DFT results

clean TiN(100), reaction [C6H5N]H* + NiCp2 → [C6H5N]Ni(C5H5)* + CpH (NiCp2 = bis(cyclopentadienyl)nickel) at a full inhibitor layer of aniline (bound by aniline → C6H6N* + ½ H2; 4.5 per nm²), less one molecule per cell,, 1.78 nm² surface unit cell; r²SCAN+rVV10 (remark: a spectator ligand has slipped on or left its metal); reacting H···C separation at the transition state 1.32 Å; reacting Ni···N separation at the transition state 2.05 Å; reacting N···H separation at the transition state 1.40 Å; shortest of the 5 reacting Ni–C distances at the transition state 2.22 Å; longest of the 5 reacting Ni–C distances at the transition state 3.19 Å
clean Cu(111) surface, reaction Ru(EtCp)2 → Ru(EtCp)* + EtCp* (Ru(EtCp)2 = bis(ethylcyclopentadienyl)ruthenium) at a full inhibitor layer of (dimethylamino)dimethyl(octyl)silane (bound by SiMe2(nOct)(NMe2) → SiC12H28N* + ½ H2; 1.3 per nm²), at a gas pressure of 10 Pa, in a 1.48 nm² simulation cell; transition-state theory on rev-vdW-DF2//r²SCAN+rVV10 (remark: not checked against measurements; a surface atom is drawn up, over an unknown barrier; from a constrained structure, not a true saddle; with estimated vibrations); log k (base 10, k in s⁻¹) for the surface reaction from the adsorbed state at 250 °C -20.1
hydroxyl-covered hexagonal La₂O₃(0001) (OH coverage 10.0 nm⁻²), reaction [C6H6N]* + MoCl5 → Cl* + [C6H6N]MoCl4 at a full inhibitor layer of aniline (bound by aniline + OH* → C6H6N* + H2O; 3.3 per nm²), less one molecule per cell,, at a gas pressure of 10 Pa, in a 1.20 nm² simulation cell; transition-state theory on optB88-vdW//r²SCAN+rVV10 (remark: not checked against measurements; the adsorbed precursor is ionized, so this holds only at about one per cell; the slab has a lower form; the surface has many forms, and lower ones may exist; with estimated vibrations); log k (base 10, k in s⁻¹) for the surface reaction from the adsorbed state at 400 °C 9.7
amorphous SiO₂ film surface with an areal OH density of 4.1/nm², tris(methylcyclopentadienyl)yttrium adsorbed on a full inhibitor layer of (dimethylamino)trimethylsilane (bound by SiMe3(NMe2) + H* → SiC3H9* + C2H7N; 2.8 per nm²), less one molecule per cell,, 1.45 nm² surface unit cell; transition-state theory on optB88-vdW//r²SCAN+rVV10 (remark: not checked against measurements; one patch of a glass that a learned potential made; the slab has a lower form; with estimated vibrations); Arrhenius activation energy of molecular desorption at 250 °C 1.16 eV; log10[k_des,mol (s⁻¹)] at 150 °C 4.4; log10[k_des,mol (s⁻¹)] at 250 °C 7.1; log10[k_des,mol (s⁻¹)] at 350 °C 8.8
clean W(110) surface, reaction [C4H9S]* + Si2Cl6 → Cl* + [C4H9S]Si(SiCl3)Cl2 at a full inhibitor layer of butanethiol (bound by BuSH → C4H9S* + ½ H2; 6.1 per nm²), 1.48 nm² surface unit cell; optB88-vdW//r²SCAN+rVV10 (remark: not checked against measurements; an inhibitor lifts off the surface, over an unknown barrier; from a constrained structure, not a true saddle); ΔE‡ relative to the separated reactants 2.95 eV; energy barrier with respect to the adsorbed state 3.44 eV
Si(100)-2×1 fully covered by H–Si–Si–OH dimers with the same orientation along the row, (cyclopentadienyl)tris(dimethylamido)hafnium adsorbed, 1.18 nm² surface unit cell; transition-state theory on r²SCAN+rVV10 (remark: not checked against measurements); Arrhenius activation energy of molecular desorption at 250 °C 0.89 eV; log10(ν_des / s⁻¹) for desorption of the intact molecule at 250 °C 20.6; log10[k_des,mol (s⁻¹)] at 150 °C 10.0; log10[k_des,mol (s⁻¹)] at 250 °C 12.0
amorphous HfO₂ film surface with an areal OH density of 6.7/nm², reaction C7H5O2* + H* → PhCOOH at a full inhibitor layer of benzoic acid (bound by PhCOOH + OH* → C7H5O2* + H2O; 5.0 per nm²), 1.19 nm² surface unit cell; HSE06-D3(BJ)//r²SCAN+rVV10 (remark: r2SCAN+rVV10 missed its lab check on layers' densities and losses; one patch of a glass that a learned potential made); activation barrier 0.87 eV; energy of reaction to the adsorbed products 0.64 eV; reaction energy including product desorption 1.76 eV; reaction energy for desorption of the gaseous product 1.12 eV
amorphous Si₂N₂O functionalized with NH₂ at 1.7/nm², OH at 3.4/nm² and NH at 3.4/nm², reaction O-H* + Mo(PhEt)2 → O-Mo(PhEt)(PhEt·H)* (Mo(PhEt)2 = bis(ethylbenzene)molybdenum), at a gas pressure of 10 Pa, in a 1.18 nm² simulation cell; transition-state theory on HSE06-D3(BJ)//r²SCAN+rVV10 (remark: r2SCAN+rVV10 missed its lab check on sticking probabilities; a higher saddle may lie on the way; a lower path may exist; an unconfirmed saddle; from a constrained structure, not a true saddle; its edge-sharing tetrahedra may be unusually reactive; one patch of a glass that a learned potential made; the product can fall back, so it assumes a further step that takes 1 s; the slab has a lower form); log10 of the net rate per site in s⁻¹ at 150 °C, for this reaction in the absence of competing ones -15.4; log10 of the net rate per site in s⁻¹ at 250 °C, for this reaction in the absence of competing ones -15.3; log10 of the net rate per site in s⁻¹ at 350 °C, for this reaction in the absence of competing ones -15.2; log10 of the net rate per site in s⁻¹ at 450 °C, for this reaction in the absence of competing ones -15.2
hydroxylated monoclinic ZrO2(-111), with 4.5 bridging OH per nm², carrying the product of Mo(PhEt)2 → Mo(PhEt)* + PhEt, H2 adsorbed, 1.33 nm² surface unit cell; rev-vdW-DF2//r²SCAN+rVV10 (remark: not checked against measurements; the precursor's own reaction is doubtful); molecular adsorption energy (negative if bound) -0.21 eV
amorphous Si₃N₄ with 4.3×10¹⁴ cm⁻² NH₂ and 4.3×10¹⁴ cm⁻² NH, reaction [C2H3O2]* + MoCp2H2 → H* + [C2H3O2]MoH(C5H5)2 (MoCp2H2 = bis(cyclopentadienyl)dihydridomolybdenum) at a full inhibitor layer of acetic acid (bound by AcOH + NH2* → C2H3O2* + NH3; 4.3 per nm²), less one molecule per cell,, 1.16 nm² surface unit cell; rev-vdW-DF2//r²SCAN+rVV10 (remark: not checked against measurements; a higher saddle may lie on the way; an unconfirmed saddle; its edge-sharing tetrahedra may be unusually reactive; one patch of a glass that a learned potential made; the slab has a lower form); ΔE‡ relative to the separated reactants 2.31 eV; energy barrier with respect to the adsorbed state 3.08 eV
disordered RuO₂/Ru(0001) with 3.8 OH nm⁻², a stand-in for ruthenium's native oxide, bis(ethylcyclopentadienyl)ruthenium adsorbed, at a gas pressure of 10 Pa, in a 1.57 nm² simulation cell; transition-state theory on rev-vdW-DF2//r²SCAN+rVV10 (remark: not checked against measurements; its electronic state is in doubt; one patch of a glass that a learned potential made); log10(equilibrium coverage) of the molecularly adsorbed species at 250 °C, as a fraction of sites and with reactions neglected -4.4
clean Co(0001) surface, tricarbonyl(trimethylenemethane)ruthenium adsorbed on a full inhibitor layer of butanal (bound by butanal → C4H7O* + ½ H2; 6.1 per nm²), less one molecule per cell,, at a gas pressure of 10 Pa, in a 1.47 nm² simulation cell; transition-state theory on rev-vdW-DF2//r²SCAN+rVV10 (remark: not checked against measurements; the reference layer relaxed to a lower form; with estimated vibrations); log10(equilibrium coverage) of the molecularly adsorbed species at 250 °C, as a fraction of sites and with reactions neglected -11.4
clean Pt(111) surface, reaction C6H15O3Si* + H2O → Si(nPr)(OMe)3 + OH* at a full inhibitor layer of trimethoxy(propyl)silane (bound by Si(nPr)(OMe)3 → SiC6H15O3* + ½ H2; 1.8 per nm²), at a gas pressure of 10 Pa, in a 1.67 nm² simulation cell; transition-state theory on r²SCAN+rVV10 (remark: this method missed its lab check on layers' densities and losses); log10 of the rate coefficient for desorption of the gaseous product in s⁻¹ at 250 °C 6.4; log10 of the reaction probability at 250 °C -12.9
4H-SiC(0001) slab with every top-layer silicon atom terminated by one OH group, reaction O-H* + HfCp(NMe2)3 → O-Hf(C5H5)(NMe2)2* + HNMe2 (HfCp(NMe2)3 = (cyclopentadienyl)tris(dimethylamido)hafnium), at a gas pressure of 10 Pa, in a 0.98 nm² simulation cell; transition-state theory on HSE06-D3(BJ)//r²SCAN+rVV10 (remark: r2SCAN+rVV10 missed its lab check on sticking probabilities; a higher saddle may lie on the way; on the hexagonally stacked one of this polytype's two terraces); log10 of the net rate per site in s⁻¹ at 150 °C, for this reaction in the absence of competing ones 2.9; log10 of the net rate per site in s⁻¹ at 250 °C, for this reaction in the absence of competing ones 1.6; log10 of the net rate per site in s⁻¹ at 350 °C, for this reaction in the absence of competing ones 0.7; log10 of the net rate per site in s⁻¹ at 450 °C, for this reaction in the absence of competing ones 0.1
clean c-TaN(100), distorted, reaction HfCp(NMe2)3 → Hf(C5H5)(NMe2)2* + NMe2* (HfCp(NMe2)3 = (cyclopentadienyl)tris(dimethylamido)hafnium), at a gas pressure of 10 Pa, in a 1.54 nm² simulation cell; transition-state theory on optB88-vdW//r²SCAN+rVV10 (remark: r2SCAN+rVV10 missed its lab check on sticking probabilities; a structure isn't fully relaxed; includes a rearrangement of the surface; its electronic state is in doubt; the ideal slab's distortion is peculiar to this cell); Arrhenius activation energy referenced to the adsorbed state at 250 °C 0.50 eV; log k (base 10, k in s⁻¹) for the surface reaction from the adsorbed state at 250 °C 8.5
amorphous Al₂O₃ film surface with an areal OH density of 7.2/nm², reaction [C6H5N]H* + InMe3 → [C6H5N]InMe2* + CH4 (InMe3 = trimethylindium) at a full inhibitor layer of aniline (bound by aniline + OH* → C6H6N* + H2O; 4.5 per nm²), less one molecule per cell,, at a gas pressure of 10 Pa, in a 1.11 nm² simulation cell; transition-state theory on HSE06-D3(BJ)//r²SCAN+rVV10 (remark: not checked against measurements; one patch of a glass that a learned potential made; the slab has a lower form; with estimated vibrations); log10 of the net rate per site in s⁻¹ at 150 °C, for this reaction in the absence of competing ones -6.6; log10 of the net rate per site in s⁻¹ at 250 °C, for this reaction in the absence of competing ones -5.7; log10 of the net rate per site in s⁻¹ at 350 °C, for this reaction in the absence of competing ones -5.0
bare Ru(0001), reaction HfCp2Me2 → C12H15Hf* + H* (by C-H scission; HfCp2Me2 = bis(cyclopentadienyl)dimethylhafnium) at a full inhibitor layer of bis(dimethylamino)dimethylsilane (bound by SiMe2(NMe2)2 → SiC6H17N2* + ½ H2; 1.9 per nm²), 1.57 nm² cell; rev-vdW-DF2//r²SCAN+rVV10 (remark: not checked against measurements; an unconfirmed saddle; the inhibitors move aside, over an unknown barrier); ΔE‡ relative to the separated reactants 1.09 eV; energy barrier with respect to the adsorbed state 1.66 eV; shift of the transition-state energy by the inhibitor, inhibited less uninhibited surface, each at its best site 2.12 eV
GaN(0001) with a mixed 3:1 OH:H₂O termination, one group on every top Ga atom, MoO2Cl2 adsorbed, at a gas pressure of 10 Pa, in a 1.05 nm² simulation cell; transition-state theory on optB88-vdW//r²SCAN+rVV10 (remark: not checked against measurements; includes a rearrangement of the surface; the polar slab has an unscreened field; the slab has a lower form); log10(equilibrium coverage) of the molecularly adsorbed species at 250 °C, as a fraction of sites and with reactions neglected -3.4
clean Rh(111) surface, full inhibitor layer of butanethiol (bound by BuSH → C4H9S* + ½ H2), grafting density 7.0 molecules/nm², 0.99 nm² simulation cell; r²SCAN+rVV10; ⟨d(S–Rh)⟩ for bonds to the surface 2.40 Å; mean qB of the largest adsorbed fragment of each molecule -0.20 e; change in the cell's dipole moment from the uninhibited surface (positive if its positive end points outward) 1.18 e Å
Si0.5Ge0.5(100)-(2×1), with one H on each dimer atom, reaction Si-H* + MoCl5 → Si-MoCl4* + HCl, 1.22 nm² cell, gas at 10 Pa; transition-state theory on rev-vdW-DF2//r²SCAN+rVV10 (remark: this method missed its lab check on sticking probabilities; one random arrangement of the alloy; with estimated vibrations); log k (base 10, k in s⁻¹) for the surface reaction from the adsorbed state at 250 °C 6.0
amorphous MoO₃ surface bearing 4.1 OH groups per square nanometer, a model of the native oxide on Mo metal, MoO2Cl2 adsorbed on a full inhibitor layer of ethanol (bound by EtOH + OH* → C2H5O* + H2O; 3.4 per nm²), less one molecule per cell,, 1.46 nm² surface unit cell; r²SCAN+rVV10 (remark: not checked against measurements; one patch of a glass that a learned potential made); molecular adsorption energy (negative if bound) -0.87 eV
amorphous WO₃ with an OH density of 4.1 nm⁻², as a model of native W oxide, tricarbonyl(cycloheptatriene)molybdenum adsorbed, at a gas pressure of 10 Pa, in a 1.46 nm² simulation cell; transition-state theory on HSE06-D3(BJ)//r²SCAN+rVV10 (remark: not checked against measurements; one patch of a glass that a learned potential made); log10(equilibrium coverage) of the molecularly adsorbed species at 250 °C, as a fraction of sites and with reactions neglected -7.1